Task: estimate the PET-OMAD-S (machine-learned potential) result for TiCu2 in P6/mmm, No. 191.
Answer: volume per atom 12.7 Å^3/atom

Q: What does vdW-DF give for TaZr3CN3 in Pmm2, No. 25?
A: The calculated E_gap is 0.00 eV.

Q: What does MS2 give for MgSnS2 in P63mc, No. 186?
A: The electron effective mass is 0.43 m_e.

Q: What does optB88-vdW give for Ti3MoRu2 in Cmmm, No. 65?
A: The calculated E_gap is 0.00 eV.

Task: estimate the MACE-MPA-0 (machine-learned potential) result for Hf4PdAg in Cmmm, No. 65.
Answer: volume per atom 20.0 Å^3/atom

Task: estimate the SCAN+rVV10 result for Ca2BiSbO6 in R-3.
Answer: calculated min. direct gap 3.412 eV

Task: estimate the GGA-PBEsol result for TiIr in P4/mmm, No. 123.
Answer: density of electronic states g(E) within roughly 0.2 eV on either side of the Fermi level 0.992 states/eV per atom, mean Fermi speed 4.266 10⁵ m/s, direction-averaged Drude plasma frequency 6.360 eV, in-plane Drude plasma frequency 5.896 eV, c-axis Drude plasma frequency 7.197 eV and directionally averaged resistivity–mean free path product 6.196 10⁻¹⁶ Ω m²

Task: estimate the r2SCAN+rVV10 result for GeO in P21/m.
Answer: highest Γ-point phonon frequency of the simulation cell 510.7 cm-1

Task: estimate the GGA-PBEsol result for LaTeO3F in P-1, No. 2.
Answer: polycrystalline shear wave velocity 1.837 km/s and Debye temperature Θ_D from the average sound velocity 226.8 K

Q: What does r²SCAN give for Ag4RhCu in I422?
A: The frequency of the lowest Γ-point optical mode (negative values denote imaginary frequencies) is 41.93 cm-1.

Task: estimate the r²SCAN result for Ti2CuPd5 in I4/mmm, No. 139 (-2.4% biaxial strain in the (001) plane).
Answer: frequency of the lowest Γ-point optical mode (negative values denote imaginary frequencies) 84.15 cm-1

Task: estimate the GGA-PBEsol result for AgInSSe in I212121 (remark: without LO-TO splitting).
Answer: maximum zone-center phonon frequency (no LO-TO splitting) 300 cm-1